HSE06 ΔSCF on r²SCAN+rVV10 geometries run on amorphous HfO₂ with 6.7 OH groups/nm², surface Hf atom (bonded to 6 O, and to N of the adsorbate; 3.1 Å below the adsorbate-free surface's top heavy atom; one of 2 alike) beside intact adsorbed NH, surface coverage 0.84 nm⁻² (remark: its lab check passed, but had no case like this; one small patch, and a learned potential made the glass; a bond of the surface opens; less sure for a transition metal in a compound) finished: ΔE_B(Hf 4f7/2) relative to the substrate line = 0.06 eV